Computed values

According to PBEsol+DMFT, a neutral vacancy on the Ni sublattice (VNi) in hafnium nickel antimonide (Hf5NiSb3) (space group P63/mcm) (supercell of 36 atoms) has a largest long-lived d-shell local moment in the paramagnetic state of 0.044 μB and an instantaneous d-shell moment (maximum over sites) of 1.055 μB.

At the MACE-MPA-0 (machine-learned potential) level, intermetallic Hf4Pd2AgAu5 (space group I4mm) shows a cell volume per atom of 18.2 Å³/atom.

According to hybrid DFT (HSE06), the (100) surface plane of intermetallic Pt4PdCu4 (space group I4/mmm) (film thickness 8.0 Å) has a work function φ of 4.87 eV.

According to DFT (r2SCAN), a neutral Zn-on-Ga antisite (ZnGa) (site 3 of 3) in barium zinc gallium germanide (Ba2ZnGa4Ge3) (space group P-4m2) (supercell of 30 atoms) has a mean radial displacement of the defect's first coordination shell (positive outward) of -0.031 Å and a maximum host-atom displacement of 0.072 Å.